Simulation summary

r2SCAN meta-GGA gives interstitial O near the interface of SiO2 on the polar faces of 4H-SiC (2.0 Å into the amorphous SiO2 from interface 2, the C face, (000-1), of 4H-SiC against SiO2, bonded to 1 O + 1 Si at charge 0, bonded to 2 Si at charge -2) (remark: one site in one model; shallow levels aren't counted; its rebonding leaves an atom further out short of a bond; its depth differs with its charge) a stable charge with the Fermi level at the VBM of 4H-SiC of 0.00 e and a stable charge with the Fermi level at the CBM of 4H-SiC of -2 e.